Ni3Zn3Sn2 in Pmm2, No. 25, ε_[001] = -2%, uniaxial; PBE; volume: 15.1 Å³/atom
HfZr in R-3m, at 3 GPa; PET-OMat-S (machine-learned potential); enthalpy relative to the P-6m2 structure: 54.04 meV/atom
K2PbAs2 in Ibam, No. 72; r2SCAN; calculated band gap: 0.79 eV
Ga2Cu in P4/mmm; r2SCAN; density of states within about 0.2 eV of the Fermi level: 0.331 states/eV per atom; mean Fermi velocity: 11.16 10⁵ m/s